DFT results

DFT (LDA) gives K2NiF4-type CrSr2O4(001) (slab thickness = 12.6 Å) (remark: doubtful: it includes the strain energy of another functional's geometry) a surface energy per unit area of 0.8 J m-2. SOGGA predicts that Ga6NiLa2(111) (Fm-3m, No. 225) (slab thickness = 10.2 Å) (remark: doubtful: it includes the strain energy of another functional's geometry) has a surface energy per unit area of 1.3 J m-2. MACE-MPA-0 (machine-learned potential) gives BiLaO2Te(100) (I4mm, No. 107) (slab thickness = 4.0 Å) a surface energy per unit area of 0.6 J m-2. HISS gives BiPtSe(001) (P2_13, No. 198) (slab thickness = 12.9 Å) (remark: doubtful: it includes the strain energy of another functional's geometry) a surface energy per unit area of 0.4 J m-2.